Within PBEsol, CdCoO2 in P4/nmm (remark: not the ground state) is found to have a density of states within about 0.2 eV of the Fermi energy of 0.751 states/eV per atom, a spin polarisation in the vicinity of the Fermi level of -95.27 % and a maximum site-projected spin moment of 2.422 Bohr magnetons. Within PBEsol+SOC, MnCo₂Pb in Fm3̄m (-0.75% uniaxial strain along [001]) is found to have a density of states within about 0.2 eV of the Fermi energy of 0.364 states/eV per atom, a maximum site-projected spin moment of 3.223 Bohr magnetons and a maximum absolute m_orb over all atomic sites of 0.043 Bohr magnetons. MnFeSi₂ in P4/mmm was studied in PBEsol, where its density of states within about 0.2 eV of the Fermi energy equals 0.777 states/eV per atom, its mean Fermi velocity ⟨vF⟩ equals 3.268 10⁵ m/s, its Voigt–Reuss–Hill shear modulus equals 123.6 GPa, its Young's modulus (Voigt–Reuss–Hill average) equals 319.1 GPa, its elastic stiffness constant C11 equals 416.2 GPa and its elastic stiffness constant C12 equals 169.7 GPa. SmCoGe in P4/nmm was studied in r2SCAN, where its density of states within about 0.2 eV of the Fermi energy equals 1.630 states/eV per atom, its spin polarisation in the vicinity of the Fermi level equals 61.53 % and its maximum site-projected spin moment equals 5.422 Bohr magnetons. Within LDA, 3R-TaSe₂ (at 4 GPa) is found to have a density of states within about 0.2 eV of the Fermi energy of 0.762 states/eV per atom and a mean Fermi velocity ⟨vF⟩ of 3.011 10⁵ m/s. Within r2SCAN, Y₂NiPdGa in Imm2 (on the lattice of Y2NiPdSi) (remark: doubtful: the average over energy may be far from the value at the Fermi level itself, and can even change the other way) is found to have a density of states within about 0.2 eV of the Fermi energy of 0.676 states/eV per atom. Within SCAN, PtAg₃Cu₄ in Pmm2 (+1.5% biaxial strain in the (100) plane) is found to have a density of states within about 0.2 eV of the Fermi energy of 0.234 states/eV per atom. Within LAK, corundum-type V₂O₃ in R3̄c is found to have a density of states within about 0.2 eV of the Fermi energy of 0.338 states/eV per atom, a spin polarisation in the vicinity of the Fermi level of 100 % and a maximum site-projected spin moment of 1.891 Bohr magnetons. In the lab, it shows an ordered moment of 1.2 μB (for V).